Calculated properties

## rhombohedral (R3m) InGaZnO4 in which 4% of the Ga is replaced by Nb ([Nb] = 4.9×10²⁰ cm⁻³), crystal with separate Ga and Zn layers, neutral dopants in a periodic supercell, undoped r2SCAN lattice parameters, Cs site symmetry, without SOC
LAK on r2SCAN geometries results
remark: not checked against measurements
energy of the lowest VBM-derived level in the doped crystal relative to the undoped VBM: -0.433 eV
spectral weight of the lowest sublevel of the split valence band edge: 7 %
doping-induced shift of the second-lowest sublevel of the split valence band edge: -0.004 eV
spectral weight in the next-to-lowest level arising from valence band edge splitting: 89 %

## AlP (F-43m) with Ge on 3.12% of the P sites (7.6×10²⁰ cm⁻³), periodic array of neutral dopants, at the undoped r2SCAN lattice, site symmetry -43m, no spin-orbit coupling
LAK on r2SCAN geometries results
remark: not checked against measurements; another form is close in energy, and other methods may prefer it; its carriers are neither clearly free nor bound; the valence band edge is ill-defined
doping-induced energy shift of the lowest VBM sublevel, minority spin: -0.216 eV
minority-spin spectral weight carried by the lowest level arising from the splitting of the valence band maximum (VBM): 54 %
change in energy with doping of the next-to-lowest level split from the top of the valence band, for minority spin: 0.478 eV
VBM spectral weight in the second lowest of its split levels (minority spin): 45 %

## SiGe (F-43m) with Mg on 3.12% of the Ge sites (7.3×10²⁰ cm⁻³), ordered alloy, periodic array of neutral dopants, at the undoped r2SCAN lattice, no spin-orbit coupling
HSE06 on r2SCAN geometries results
remark: not checked against measurements; its carriers are neither clearly free nor bound; the valence band edge is ill-defined
doping-induced energy shift of the lowest VBM sublevel, minority spin: -0.429 eV
minority-spin spectral weight carried by the lowest level arising from the splitting of the valence band maximum (VBM): 41 %
change in energy with doping of the next-to-lowest level split from the top of the valence band, for minority spin: 0.556 eV
VBM spectral weight in the second lowest of its split levels (minority spin): 57 %

## F-43m 3C-SiC with S impurities filling 3.12% of the Si sites (N_S = 1.5×10²¹ cm⁻³), periodic doping, neutral charge state, lattice vectors held at pristine r2SCAN values, 3m symmetry at the dopant, SOC off
r2SCAN results
remark: not checked against measurements
energy of the lowest VBM-derived level in the doped crystal relative to the undoped VBM: -0.070 eV
spectral weight of the lowest sublevel of the split valence band edge: 64 %
doping-induced shift of the second-lowest sublevel of the split valence band edge: 0.129 eV
spectral weight in the next-to-lowest level arising from valence band edge splitting: 27 %

## wz-CdS (P6_3mc) with 1.39% Ga substitution on the Cd sublattice, 2.8×10²⁰ cm⁻³, non-SOC calculation, ordered array of charge-neutral dopants, undoped r2SCAN+rVV10 cell parameters
r2SCAN results
remark: not checked against measurements
energy of the lowest VBM-derived level in the doped crystal relative to the undoped VBM: -0.259 eV
spectral weight of the lowest sublevel of the split valence band edge: 9 %
doping-induced shift of the second-lowest sublevel of the split valence band edge: -0.002 eV
spectral weight in the next-to-lowest level arising from valence band edge splitting: 89 %

## Ru-substituted 2H-MoS2 (P63/mmc, 4.17% of Mo replaced, N_Ru = 7.7×10²⁰ cm⁻³), no SOC, bulk layered, periodic neutral dopants at the undoped r2SCAN+rVV10 lattice constants, mm2 site
HSE06 on r2SCAN+rVV10 geometries results
remark: not checked against measurements; another form is close in energy, and other methods may prefer it; the valence band edge is ill-defined
energy of the lowest VBM-derived level in the doped crystal relative to the undoped VBM: -0.154 eV
spectral weight of the lowest sublevel of the split valence band edge: 60 %
doping-induced shift of the second-lowest sublevel of the split valence band edge: 0.108 eV
spectral weight in the next-to-lowest level arising from valence band edge splitting: 36 %

## Bi-doped 4H-SiC (P6₃mc, 1.56% of C sites substituted, 7.6×10²⁰ cm⁻³), uncharged dopants in a regular array, each on a hexagonal site next to 4 silicon atoms, r2SCAN lattice as before doping, 3m symmetry at the dopant, SOC ignored
HSE06 on r2SCAN geometries results
remark: not checked against measurements; another form is close in energy, and other methods may prefer it; the valence band edge is ill-defined
energy of the lowest VBM-derived level in the doped crystal relative to the undoped VBM: -0.172 eV
spectral weight of the lowest sublevel of the split valence band edge: 68 %
doping-induced shift of the second-lowest sublevel of the split valence band edge: 0.552 eV
spectral weight in the next-to-lowest level arising from valence band edge splitting: 28 %

## Si (Fd-3m) with N on 0.463% of the Si sites (2.3×10²⁰ cm⁻³), periodic array of neutral dopants, at the undoped r2SCAN lattice, site symmetry 3m, no spin-orbit coupling
LAK on r2SCAN geometries results
remark: not checked against measurements; another form is close in energy, and other methods may prefer it
ΔE_VBM (doped − undoped, lowest sublevel, maj. spin): -0.099 eV
spectral weight of the lowest level of the split valence band edge (majority spin): 9 %
shift of the second-lowest majority-spin VBM-derived level upon doping: -0.021 eV
spectral weight of the next-to-lowest majority-spin level formed by the splitting of the top of the valence band: 64 %
shift on doping of the third-lowest level into which the valence band edge splits, majority spin: 0.078 eV
spectral weight of the third-lowest component of the split valence band edge, spin majority: 24 %